Simulation summary

Task: estimate the r²SCAN result for ScTaO4 in Cmmm.
Answer: heat of formation -3.43 eV/atom

Task: estimate the PET-MAD-S 1.6 (machine-learned potential) result for Ba2MgIn3 in Cm.
Answer: heat of formation -0.57 eV/atom

Task: estimate the MACE-MPA-0 (machine-learned potential) result for HfGaAl in P4/nmm.
Answer: heat of formation -0.41 eV/atom

Q: What does HSE06 give for TaSbO5 in P4/nmm?
A: The heat of formation is -1.99 eV/atom.